Simulation summary

Formula	Space group	System	Functional	Remark	Result
Ir2PRu2Si3	P2_1/c	-	r²SCAN	-	energy above competing phases 36 meV/atom; cohesive energy 6.19 eV/atom; states at Fermi level 0.18 per eV per atom
BiCsMg2Te	Pnma	H_i defect	r2SCAN, against HSE06's band edges	relaxed again to a volume 10% larger than its try's	defect's donor level, below the conduction-band bottom 1.20 eV; defect's acceptor level, above the valence-band top 0.39 eV; defect's deepest level, from the nearer band edge 0.39 eV; formation energy of interstitial H⁺ at the valence-band top 1.26 eV